{"compound": "Y3NbO7", "space_group": "Pnma", "method": "DFT-LDA", "remark": "doubtful", "electron effective mass [m_0]": 2.22}
{"compound": "Li4FeAs2", "space_group": "Immm, No. 71", "method": "GGA-PBEsol", "E_f [eV/atom]": -0.17}
{"compound": "Li2TlGaSe2Te2", "space_group": "P1, No. 1", "method": "GGA-PBEsol", "volumetric mass density [g cm⁻³]": 5.216, "average nearest-neighbour interatomic distance [Å]": 2.529, "unit-cell parameter a [Å]": 7.348, "cell length b [Å]": 7.404, "c-axis lattice parameter [Å]": 8.723, "average distance from the Tl site to its 4 nearest neighbors [Å]": 2.786}
{"compound": "HfSn2Se6", "system": "ultrathin sheet", "method": "GGA-PBEsol", "IP [eV]": 5.82}
{"compound": "Sr2In6Pb", "space_group": "P-3m1, No. 164", "method": "DFT-LDA", "calculated energy gap [eV]": 0.00}
{"compound": "FeGa5", "space_group": "I4/mcm", "method": "GGA-PBEsol", "electronic DOS in a window of about ±0.4 eV centered on the Fermi energy [states/eV per atom]": 0.587, "spin polarization near the Fermi level [%]": -25.98, "VRH shear modulus G [GPa]": 26.97, "E_Hill [GPa]": 73.63, "C11 [GPa]": 136.0, "C12 [GPa]": 48.92}
{"compound": "SrSn3Ti4O12", "space_group": "Amm2, No. 38", "system": "pressure: 8 GPa", "method": "MACE-MPA-0+D3(BJ) (machine-learned potential)", "V/N [A^3/atom]": 11.9}
{"compound": "Ti2N2O", "space_group": "Cmc21, No. 36", "method": "DFT-LDA", "remark": "doubtful: it includes the strain energy of another functional's geometry", "E_f [eV/atom]": -2.04}